{"compound": "NiSe2 (nickel diselenide)", "space_group": "#164", "method": "TASK", "theoretical band-gap energy [eV]": 0.00}
{"compound": "ordered Mg0.25Zn0.75Se0.75Te0.25", "space_group": "#156", "system": "+1% isotropic strain within the (11-20) plane", "method": "DFT-PBEsol", "theoretical band-gap energy [eV]": 0.43}
{"compound": "LuBiO3", "space_group": "R3c", "method": "DFT-HSE06", "theoretical band-gap energy [eV]": 4.25}
{"compound": "ordered Sn0.5Ge0.5", "space_group": "#166", "system": "+2% equibiaxial strain in (0001), other strain components zero", "method": "DFT-PBEsol", "theoretical band-gap energy [eV]": 0.00}